Calculated properties

Y2IrPd3 (R-3m), at 8 GPa
functional: GGA-PBEsol
theoretical energy gap: 0.00 eV

Mg3IrAu2 (P4/mmm, tetragonal)
functional: r²SCAN
volume: 16.5 Å^3/atom